[PBEsol+DMFT] Ni4B [R-3m]: largest persistent d-electron local moment in the paramagnet = 0.504 μB, maximum equal-time d-shell moment = 1.039 μB, quasiparticle mass renormalization = 2.166
[PBEsol+DMFT] MnPt2Ni3 [Pmmm], 4 GPa: largest persistent d-electron local moment in the paramagnet = 3.380 μB, maximum equal-time d-shell moment = 3.583 μB
[PBEsol+DMFT] LiFeP [P4/nmm], 1.5 GPa: largest persistent d-electron local moment in the paramagnet = 0.257 μB, maximum equal-time d-shell moment = 1.692 μB, quasiparticle mass renormalization = 1.398
[PBEsol+DMFT] NdNiAl2 [Cmcm]: largest persistent d-electron local moment in the paramagnet = 0.027 μB, maximum equal-time d-shell moment = 0.980 μB, quasiparticle mass renormalization = 1.038
[PBEsol+DMFT] Mn3Pt4In [I4/mmm] (remark: not the ground state): largest persistent d-electron local moment in the paramagnet = 3.897 μB, maximum equal-time d-shell moment = 3.996 μB
[PBEsol+DMFT] MnNi5Ag6 [Immm]: largest persistent d-electron local moment in the paramagnet = 3.831 μB, maximum equal-time d-shell moment = 3.921 μB
[PBEsol+DMFT] Mn2Ru5RhGa4 [Cm], biaxial ε_∥ = +1%, (010) plane (remark: not the ground state): largest persistent d-electron local moment in the paramagnet = 3.048 μB, maximum equal-time d-shell moment = 3.334 μB
[PBEsol+DMFT] Y5FeAg4 [P4/mmm]: largest persistent d-electron local moment in the paramagnet = 1.190 μB, maximum equal-time d-shell moment = 2.042 μB, quasiparticle mass renormalization = 1.474
[PBEsol+DMFT] CoCu3Al4 [P4/mmm]: largest persistent d-electron local moment in the paramagnet = 0.245 μB, maximum equal-time d-shell moment = 1.302 μB, quasiparticle mass renormalization = 1.286
[PBEsol+DMFT] Fe3Co2Ni [C2/m], 9 GPa: largest persistent d-electron local moment in the paramagnet = 1.420 μB, maximum equal-time d-shell moment = 2.207 μB, quasiparticle mass renormalization = 2.463
[PBEsol+DMFT] Mn3CuAl4 [Pmmm]: largest persistent d-electron local moment in the paramagnet = 1.989 μB, maximum equal-time d-shell moment = 2.570 μB, quasiparticle mass renormalization = 3.650
[PBEsol+DMFT] MnFe3Al2 [Cmmm]: largest persistent d-electron local moment in the paramagnet = 2.027 μB, maximum equal-time d-shell moment = 2.647 μB
[PBEsol+DMFT] MnFe3Al4 [P4/mmm]: largest persistent d-electron local moment in the paramagnet = 2.116 μB, maximum equal-time d-shell moment = 2.642 μB
[PBEsol+DMFT] AgCo4 [I4/m]: largest persistent d-electron local moment in the paramagnet = 1.003 μB, maximum equal-time d-shell moment = 1.667 μB, quasiparticle mass renormalization = 2.820
[PBEsol+DMFT] Co2FeB2 [P4/mbm]: largest persistent d-electron local moment in the paramagnet = 1.078 μB, maximum equal-time d-shell moment = 1.990 μB, quasiparticle mass renormalization = 1.994
[PBEsol+DMFT] Co2Ag2Cu3 [R3m]: largest persistent d-electron local moment in the paramagnet = 1.270 μB, maximum equal-time d-shell moment = 1.748 μB, quasiparticle mass renormalization = 3.530
[PBEsol+DMFT] MnAu4Mg3 [I4/mmm], biaxial ε_∥ = +1.5%, (001) plane: largest persistent d-electron local moment in the paramagnet = 3.685 μB, maximum equal-time d-shell moment = 3.777 μB
[PBEsol+DMFT] CoPtAl2 [P21], uniaxial strain ∥ [100]: +0.75%: largest persistent d-electron local moment in the paramagnet = 0.415 μB, maximum equal-time d-shell moment = 1.386 μB, quasiparticle mass renormalization = 1.555
[PBEsol+DMFT] Sc3CoRh2Pt6 [C2/m], -1.2% biaxial strain in the (001) plane: largest persistent d-electron local moment in the paramagnet = 1.630 μB, maximum equal-time d-shell moment = 1.875 μB, quasiparticle mass renormalization = 2.698
[PBEsol+DMFT] Hf3FeCo2 [P-3m1], +4.5% shear deformation between [11-20] and [1-100]: largest persistent d-electron local moment in the paramagnet = 0.506 μB, maximum equal-time d-shell moment = 1.685 μB, quasiparticle mass renormalization = 1.684
[PBEsol+DMFT] Fe6Cu3PdNi2 [P4/mmm], biaxial ε_∥ = -2.25%, (001) plane: largest persistent d-electron local moment in the paramagnet = 2.273 μB, maximum equal-time d-shell moment = 2.596 μB
[PBEsol+DMFT] Hf3Pt2NiAl3 [P-62m]: largest persistent d-electron local moment in the paramagnet = 0.012 μB, maximum equal-time d-shell moment = 0.983 μB, quasiparticle mass renormalization = 1.020
[PBEsol+DMFT] Hf4TiPt3 [Cmmm], in the Ta4TiPt3 lattice: largest persistent d-electron local moment in the paramagnet = 0.196 μB, maximum equal-time d-shell moment = 1.587 μB, quasiparticle mass renormalization = 1.057
[PBEsol+DMFT] Fe3Pt2Pd5 [P4/mmm]: largest persistent d-electron local moment in the paramagnet = 2.866 μB, maximum equal-time d-shell moment = 3.012 μB
[PBEsol+DMFT] TiCoPtAl [P4222]: largest persistent d-electron local moment in the paramagnet = 0.480 μB, maximum equal-time d-shell moment = 1.598 μB, quasiparticle mass renormalization = 1.525
[PBEsol+DMFT] Hf2MnOs3 [R-3m], in the Hf2MnFe3 lattice: largest persistent d-electron local moment in the paramagnet = 0.887 μB, maximum equal-time d-shell moment = 2.178 μB, quasiparticle mass renormalization = 1.417
[PBEsol+DMFT] SnMoS4, two-dimensional crystal: largest persistent d-electron local moment in the paramagnet = 0.089 μB, maximum equal-time d-shell moment = 1.769 μB
[PBEsol+DMFT] Cu2Sb-type manganese aluminum germanide [P4/nmm], uniaxial strain ∥ [100]: +0.5%: largest persistent d-electron local moment in the paramagnet = 1.802 μB, maximum equal-time d-shell moment = 2.487 μB
[PBEsol+DMFT] MnSnGe [I4mm]: largest persistent d-electron local moment in the paramagnet = 2.880 μB, maximum equal-time d-shell moment = 3.192 μB
[PBEsol+DMFT] ScCu2Co [P4/mmm]: largest persistent d-electron local moment in the paramagnet = 0.053 μB, maximum equal-time d-shell moment = 1.367 μB, quasiparticle mass renormalization = 1.064
[PBEsol+DMFT] TaWCr2C4 [C2/m]: largest persistent d-electron local moment in the paramagnet = 0.962 μB, maximum equal-time d-shell moment = 2.090 μB, quasiparticle mass renormalization = 1.975
[PBEsol+DMFT] MnNi2In3 [P4/mmm], at 6 GPa: largest persistent d-electron local moment in the paramagnet = 2.981 μB, maximum equal-time d-shell moment = 3.243 μB